Computed values

Calculations on a free-standing 1.22 nm diameter [0001] nanowire of Cu2Al3 (space group P-3m1) (40 atoms per repeat, as Al24Cu16) with RPBE on rescaled r2SCAN geometries yield a N(EF) of 0.465 states/(eV atom).
With PBEsol + non-self-consistent spin-orbit coupling on rescaled r2SCAN geometries, we obtain for a freestanding nanowire (growth direction [0001], diameter 0.44 nm) of Al3 Pd2 (space group P-3m1) (5 atoms per unit cell, composition Al3Pd2) a N(EF) of 0.302 states/(eV atom).